Simulation summary

formula; symmetry; case; functional; remark; result
rhodium aluminide; Pm-3m, No. 221; vacancy-mediated migration of bismuth, on the Al sublattice, in a pair with one Al vacancy; RPBE on r2SCAN geometries; "the same calculation in r2SCAN missed its lab check; an upper bound"; diffusion activation energy at constant vacancy concentration 1.26 eV
CH2CH2I on I-precovered Ru(0001) (4.9 I/nm²); -; periodic surface cell of 1.02 square nanometres; RPBE//rev-vdW-DF2; "the same calculation in rev-vdW-DF2 missed its lab check on clean surfaces; an adsorbed state may be short-lived"; ΔE_form with CH4, HI and H2 gases as the energy reference 3.17 eV
AlAs(110) clean surface; -; neutral Ga atom on Al's site, 1.36 nm² simulation cell; rev-vdW-DF2//r2SCAN+rVV10; r2SCAN+rVV10 missed its lab check; "surface segregation energy from the 6th atomic layer, negative if favorable -0.23 eV; energy change on moving the atom from the sixth layer to the second layer 0.01 eV; E_seg (layer 6 → layer 3), negative if favorable -0.01 eV; energy change on moving the atom from the sixth to the fourth layer 0.00 eV"
Pd_5/ML-MoSe2 (ML = monolayer); -; lowest in energy among the flat-lying isomers; r2SCAN+rVV10; -; "shortest intracluster Pd–Pd distance 2.74 Å; d_min(Se_surf) 2.38 Å; Bader charge transfer from the cluster to the support (positive when the cluster loses electrons) 0.09 e; net spin magnetisation of the cluster by Hirshfeld partitioning 0.0 μB; metal–support adhesion energy of the whole cluster, with the free cluster held in its adsorbed shape (positive if bound) 6.16 eV"
substitutional Mn on Co sites at the CoSi(001)/TiN(111) interface (B20 CoSi, Ti-terminated TiN); -; area per solute 1.15 nm², supercell with 6:15 surface cells, rotation angle 0°, in-plane strains in TiN of 1.5% and -2.4%; RPBE; "the same calculation in r2SCAN missed its lab check; an idealized interface, with no sites tried inside the TiN; the interface was relaxed in a higher electronic state; the conductor would break within itself first"; free-surface minus interface segregation energy per solute atom (Rice-Wang, negative = embrittling), with the solute on the TiN fracture surface 1.79 eV
aqueous conversion of [MoO3(C6H5O)(OH)]²⁻ (distorted trigonal bipyramidal, singlet, ligand bound by 1 phenolic O) to [MoO3(C6H5O)(OH)]²⁻ (trigonal bipyramidal, singlet, ligand bound by 1 phenolic O); -; ligand, in any protonation state: phenolate; PBE0-D3(BJ)/SMD//B3LYP-D4 with no outer waters; not checked against measurements; standard Gibbs free energy change at 25 °C 15.4 kJ mol⁻¹
NH2/NH-terminated β-Si3N4(0001) (6.0 and 6.0 nm⁻², respectively); -; "reaction N-Zr(NMe2)3* + N2H4 → N-Zr(NMe2)2(NHNH2)* + HNMe2 (co-reactant's ligand exchange; following N-H* + Zr(NMe2)4 → N-Zr(NMe2)3* + HNMe2; the grafted Zr is bonded to one NH and one NH2 of the surface), computational cell spanning 1.50 nm^2"; r2SCAN+rVV10; -; "vibrational zero-point contribution to the energy barrier from the adsorbed state -0.14 eV; ZPE(TS) − ZPE(separated reactants) -0.11 eV; zero-point energy correction to the reaction energy (separated reactants to separated products) 0.01 eV"
beta-gallium oxide; -; aluminum–iron defect pair (Al(Ga)–Fe(Ga)), charge 0, spin 5/2, on the Ga site with 6 O at a mean 2.00 Å and the Ga site with 6 O at a mean 2.00 Å, about C1 symmetry, nucleus: Ga with 4 O at 1.83 to 1.86 Å, 3.3 Å from the atom with the most spin; r2SCAN on HSE06 geometries; -; "CQ(⁶⁹Ga) 14.3 MHz; Voronoi atomic spin population ρ 0.007 electrons"
thermal ALD of RuSi on Ru/Si-terminated CsCl-type RuSi(110) from Ru(Me-amd)2(CO)2, then Si3H8; -; doses: 10 Pa for 2 s then 100 Pa for 10 s, with 5 s purges, Me-amd: N,N'-dimethylacetamidinate; a mean-field microkinetic model on r2SCAN+rVV10//rev-vdW-DF2 (worse than guessing on published processes); "this model missed its lab check; growth from the precursor alone may be false; the model has no sink for the precursor's carbon, so any that stays limits growth; saturation is unsure, as dense layers rebuild the surface; no growth of RuSi, with solid Si3N4 favoured; that may be false, as this functional puts deposition too far uphill"; "net Ru deposition per ALD cycle at 100 °C 0.0064 atoms/nm²; net Si deposition per ALD cycle at 100 °C 0.0097 atoms/nm²; net Ru deposition per ALD cycle at 400 °C 0.085 atoms/nm²; net Si deposition per ALD cycle at 400 °C 0.13 atoms/nm²"
interstitial hydrogen in amorphous indium gallium zinc oxide (In:Ga:Zn = 1:1:4); -; mean over samples; r2SCAN + transition-state theory; "a learned potential made the glass; the activation energy is too high, to judge by measurements"; "log10 diffusion coefficient (cm²/s) of the defect with charge +1 at T = 100 °C -15.7; log10 diffusion coefficient (cm²/s) of the defect with charge +1 at T = 200 °C -12.7; log10 diffusion coefficient (cm²/s) of the defect with charge +1 at T = 300 °C -10.7"
amorphous InZnO_x (In/Zn = 1/1); -; "Zn atom (bonded to 5 O; 2.68 Å from the defect) at an O vacancy (charge +2; the missing O was bonded to 2 In and 2 Zn; nearest metals In at 2.4 Å, In at 2.7 Å, Zn at 2.7 Å, Zn at 2.7 Å and Zn at 2.7 Å)"; LAK on r2SCAN geometries; "such values missed their lab check; a learned potential made the glass"; C_Q(⁶⁷Zn) 19.2 MHz
Si-O bond breaking by H2O in the water-solvated Si(OSiH3)(OH)2-OSiH3 cluster model of SiO2; -; no added explicit waters, c(etchant) = 1 mol dm⁻³, via an associative pathway; ωB97M-V/SMD//B3LYP-D4; "this method missed its lab check; the change with temperature is unreliable"; "activation free energy at 80 °C (largest rise from the reactants or any earlier minimum) 149.6 kJ mol⁻¹; log10 of the Eyring rate constant per bond (s⁻¹) in pure water at 80 °C -9.3; activation free energy at 160 °C (largest rise from the reactants or any earlier minimum) 158.8 kJ mol⁻¹; log10 of the Eyring rate constant per bond (s⁻¹) in pure water at 160 °C -6.2"
reaction TiCpCl3* → TiCpCl2* + Cl* on Al-terminated γ-TiAl(110) precovered with 5.8 C2H5 per nm²; -; periodic surface cell of 1.37 square nanometres; harmonic transition-state theory on r2SCAN+rVV10//rev-vdW-DF2; "the same calculation in rev-vdW-DF2 missed its lab check on clean surfaces' barriers; the surface itself rearranges; the energy of spin polarization is rev-vdW-DF2's; the layer rearranges into a higher form than its reference, and a lower one may exist; may include a further rebuilding of the surface; a lower path, on which other bonds change too, may exist; the slab's lower magnetic state isn't used; may be too fast, as any rise to the separated fragments isn't counted"; "log₁₀ of the forward rate constant kf (s⁻¹) at 200 °C -6.4; log₁₀ of the forward rate constant kf (s⁻¹) at 300 °C -3.0; log₁₀ of the forward rate constant kf (s⁻¹) at 400 °C -0.6; log10(sr) at 300 °C, with sr the reactive sticking coefficient without blocking by the layer -15.2"
a-In–Ga–Zn–O with cation ratio In:Ga:Zn = 1:4:1; -; "Ga atom (bonded to 4 O; 3.13 Å from the defect) at interstitial H (charge -1; as H on metal; nearest metals Ga at 1.7 Å, Zn at 1.9 Å, Zn at 2.6 Å, Ga at 3.1 Å and Ga at 3.3 Å)"; r2SCAN; "not checked against measurements; a learned potential made the glass; usually not the lowest form at this charge; without the cell's charged background, about 0.2 eV higher per unit of positive charge; with the core hole its sign may differ"; "initial-state Ga 1s core-level binding energy shift relative to the Ga average in the defect-free film 0.39 eV; defect-induced initial-state shift in the Ga 1s binding energy of the same atom -0.01 eV"
GeS2 glass; -; reaction S-S + CH3OH → S-OCH3 + H-S of one molecule with one S-S bond, reacting bond 2.06 Å long, chosen for a low transition-state energy, attacked atom S bonded to 1 S and 1 Ge, leaving atom S bonded to 1 S and 1 Ge, angle 100° to the bond; PBE0-D3(BJ) on r2SCAN+rVV10 geometries; a learned potential made the glass; "theoretical gamma-point energy gap of the simulation cell before exposure to the molecule 2.79 eV; theoretical supercell band gap at Γ with the unreacted molecule nearby 2.80 eV; theoretical band gap Eg of the simulation cell (Γ point, product) 2.86 eV"
SnO2 glass; -; reaction Sn-O + H2O → Sn-OH + H-O of one molecule with one Sn-O bond, reaction product at one 1.93 Å bond chosen for a low-energy saddle point, where the attacked Sn had 5 O neighbours and the leaving O had 2 Sn, its other bond lying at 128° to this one; r2SCAN+rVV10; "a learned potential made the glass; other bonds change too; the attacked bond doesn't fully break"; "internuclear distance r between the attacked tin and the leaving oxygen 2.08 Å; distance between the attacked Sn and the O of the molecule 2.05 Å; internuclear distance r from the transferred H to the O of the attacking molecule 3.36 Å; distance d(O–H) between the leaving and transferred atoms 0.98 Å"
(0001) face of low quartz (α-SiO2), terminated by geminal silanols at 9.7 per nm²; -; "surface Si atom (bonded to 4 O, and to C of the adsorbate; 0.9 Å below the adsorbate-free surface's top heavy atom) beside intact adsorbed CH2, surface coverage 0.70 nm⁻²"; r2SCAN+rVV10; at best metastable, as a reacted form is lower; "Si-O bond length (min) 1.69 Å; longest Si–O bond length 1.71 Å; Si–C bond length to the adsorbate 2.06 Å"
gaseous SiCl3(OiPr); -; name: trichloro(isopropoxy)silane; binary-encounter-Bethe (BEB) theory on G0W0 levels//ωB97X-D3(BJ); not checked against measurements; "12 eV total electron ionisation (EI) cross-section 0.0701 Å²; 15 eV total electron ionisation (EI) cross-section 2.10 Å²; 20 eV total electron ionisation (EI) cross-section 7.30 Å²; 30 eV total electron ionisation (EI) cross-section 14.8 Å²; 50 eV total electron ionisation (EI) cross-section 21.1 Å²; 70 eV total electron ionisation (EI) cross-section 22.4 Å²"
Al(CH3)3* → Al(CH3)2* + CH3* on Ta-precovered, Al-terminated Al3Ta(110) (17.9 Ta/nm²); -; periodic surface cell of 1.4 square nanometres; harmonic transition-state theory on optB88-vdW//rev-vdW-DF2; "the same calculation in rev-vdW-DF2 missed its lab check on clean surfaces' barriers; no saddle, as the path falls straight to the products"; "log10 of the reverse reaction rate per site in s⁻¹ at unit coverages and 300 °C 4.1; base-10 logarithm of the reactive sticking coefficient at 300 °C 0.0"
polar orthorhombic (Pca21) HfO2 with La on 6.25% of the cation sites and Nb on 6.25% of the cation sites; -; (001) film at 0% biaxial strain, one quasi-random Hf28La2Nb2O64 cell, uniform polarization reversal with the polar and spacer layers swapping roles; r2SCAN+rVV10; -; "transition-state cell volume normalized per cation site 33.79 Å³; theoretical Eg (at the transition state) 3.69 eV"
SiF2I2 adsorbed on tetragonal MoSi2(110) with mixed Mo/Si termination; -; -; rev-vdW-DF2; this method missed its lab check on binding energies; "G_ads (harmonic), 10 Pa, 200 °C -0.85 eV; G_ads (harmonic), 10 Pa, 300 °C -0.59 eV; G_ads (harmonic), 10 Pa, 400 °C -0.33 eV"
breaking of the Sn-O bond in a cluster model of SnO2, Sn(OH)F2-OSn(OH)3, by aqueous H2O2 along a pathway that preserves the latter's O-O bond; -; 3 extra explicit H2O, [etchant] = 1 M, incoming ligand coordinates to the metal first; LC-ωPBE-D3(BJ)/SMD//B3LYP-D4; "this method missed its lab check; includes the metal's uptake of water; the metal may hold too few waters; forms with a further bridge, which can be much lower, were left out"; "G(reactant complex) − G(separated reactants) at 25 °C -118.1 kJ mol⁻¹; free energy of the Sn–O bond-forming transition state TS1 relative to the isolated reactants at 25 °C -88.2 kJ mol⁻¹; ΔG(INT) relative to isolated reactants (bond unbroken, new metal-bound group other than H₂O, T = 25 °C) -129.1 kJ mol⁻¹; Gibbs free energy of the product complex relative to the separated reactants at 25 °C -95.5 kJ mol⁻¹"
pristine IrO2(110) surface; -; "etch step *OH + *OH → *O + H2O(g) (H2O forming from OH and a neighbouring OH; once the site has reacted with 2 HF), in-plane supercell area: 1.20 nm2"; transition-state theory on rev-vdW-DF2//r2SCAN+rVV10; "not checked against measurements; its electronic state is in doubt; the initial surface may have a lower form; the products lie above the transition state"; "log10(k/s⁻¹) for barrier crossing at 25 °C -24.8; log10(k/s⁻¹) for barrier crossing at 250 °C -8.1; log10(k/s⁻¹) for barrier crossing at 600 °C 0.8"
ceria (CeO2); -; platinum at an interstitial site; r2SCAN with HSE06 band edges; "a lower state may be missing; spin-orbit coupling matters here, and is left out; less sure for a partly filled d or f shell; r2SCAN misplaces the host's 4f levels; an unsure finite-size correction; the host's gap may be too narrow"; "(6+/4+) charge transition level above the VBM 0.43 eV; (6+/4+) charge transition level below the CBM 3.20 eV; (4+/2+) charge transition level above the VBM 1.67 eV; (4+/2+) charge transition level below the CBM 1.96 eV"